First-principles data

| compound | space group | case | functional | hole mass (harmonic mean over directions) [m_e] |
|---|---|---|---|---|
| chalcopyrite CdSiAs<sub>2</sub> | I-42d | -1.5% (100) biaxial strain | vdW-DF2 | 0.096 |